DFT results

AlN, Li_{Al}-Ca_{Al}, charge 0, spin 1/2, about C1 symmetry, nucleus: N with 4 Al at 1.86 to 1.90 Å, 2.84 Å from the atom with the most spin by hybrid DFT (HSE06) → ¹⁴N Fermi contact hyperfine constant 5.06 MHz, ¹⁴N anisotropic hyperfine constant b (A∥ = a + 2b) 1.40 MHz, quadrupolar coupling constant C_Q for nitrogen-14 0.20 MHz, asymmetry parameter η 0.47, atomic spin population (Voronoi partitioning) 0.025 electrons, s-orbital spin population in the atom's PAW sphere 0.002 electrons